We ran DFT-r2SCAN on hexagonal MgCdZnSe3 (space group P6_3mc) and found that its atomic volume is 25.9 Å³ per atom.
When Y incorporated on the Sr sublattice (Y(Sr)) in tetragonal SrLa4 (space group I4/mmm) (1 in 5) is calculated with DFT-HSE06, the substitutional energy is 0.15 eV.
We ran DFT-PBEsol on a neutral Sb-site vacancy (V(Sb)) in orthorhombic Rh2Sb (space group Pnma) (24-atom cell) and found that its average DOS within approximately ±0.4 eV of the Fermi level is 0.835 states/eV per atom.
We ran WC on a sheet of SnZnSeTe (remark: doubtful) and found that its EA is 4.60 eV.
When neutral antisite Mg on the Ca sublattice (Mg(Ca)) in tetragonal Ca2MgGa3Al4 (space group P-4m2) (30-atom cell) is calculated with DFT-HSE06, the average DOS within approximately ±0.4 eV of the Fermi level is 0.232 states/eV per atom.
We ran HSE06+D3(BJ) on neutral antisite Se on the S sublattice (Se(S)) (next to 2 Ta and 1 W) in orthorhombic Ta3WS6Se2 (space group Imm2) (24-atom cell, from the pure elements) (remark: doubtful: it includes the strain energy of another functional's geometry) and found that its defect formation energy is 0.39 eV.
When Ni4Ag5 (space group I4/mmm) is calculated with DFT-HSE06, the net spin moment is 0.32 Bohr magnetons per atom.
When the (101) surface of tetragonal U3Si (triuranium silicide) (space group I4/mcm) (7.3 Å film) is calculated with r²SCAN+SOC, the average DOS within approximately ±0.2 eV of the Fermi level is 2.587 states/eV per atom.
When a neutral Cs vacancy (site 1 of 3) in Cs3RbTe2 (space group P-4m2) (24-atom cell, from the pure elements) is calculated with DFT-PBEsol, the defect formation energy is 2.58 eV.
When cubic Mg4Zr4Cu3AgIn4 (space group P-43m) is calculated with DFT-PBEsol, the heat of formation is -0.13 eV atom⁻¹.
We ran DFT-r2SCAN on the (001) surface of Pb7Se6Te (space group C2/m) (9.6 Å film) and found that its ionization energy is 4.64 eV.
When cubic ordered ScZr0.25Ti0.75Co2 (space group Pm-3m) is calculated with DFT-r2SCAN (remark: doubtful), the average DOS within approximately ±0.4 eV of the Fermi level is 0.396 states/eV per atom, the spin polarization near the Fermi level is 54.58 %, the VRH shear modulus G is 78.61 GPa, the Young's modulus E in the Hill approximation is 195.0 GPa, the largest normal-mode wavenumber at the simulation cell's Brillouin-zone center is 320.3 cm^-1 and the maximum spin magnetic moment on a single atom is 1.281 μB.
We ran DFT-PBEsol on Co substituting for Pt in LiBa2PtO6 (space group Fm-3m) (1 in 4) and found that its average DOS within approximately ±0.4 eV of the Fermi level is 0.735 states/eV per atom, its spin polarization near the Fermi level is -18.17 %, its total magnetization of the cell is 2.599 μB and its maximum spin magnetic moment on a single atom is 1.544 μB.
When monoclinic NbMo3S3Se5 (space group Cm) is calculated with r²SCAN+D3(BJ), the average DOS within approximately ±0.4 eV of the Fermi level is 0.314 states/eV per atom.
We ran DFT-r2SCAN on orthorhombic ordered Sr0.5Ca0.5IrIn4 (space group Pmm2) and found that its density is 8.333 g/cc, its average nearest-neighbor distance ⟨dNN⟩ is 2.820 Å, its a-axis length is 4.323 Å, its unit-cell parameter b is 8.699 Å, its length of lattice vector c is 7.582 Å and its average distance from Sr to its 13 nearest neighbors is 3.507 Å.
When cubic Ba2CoReO6 (space group Fm-3m) is calculated with PBEsol+U (remark: not the ground state), the maximum spin magnetic moment on a single atom is 2.213 μB.